Computed values

GaGeO3 (P-31m)
functional: DD-RSH-CAM with spin-orbit coupling
computed bandgap difference (lowest direct − fundamental, DD-RSH-CAM): 0.05 eV

2H-WS2 (P63/mmc)
functional: DFT-HSE06
smallest vertical energy difference, up to 5 eV, between the electron band and the next band near the conduction band edge in HSE06: 0.00 eV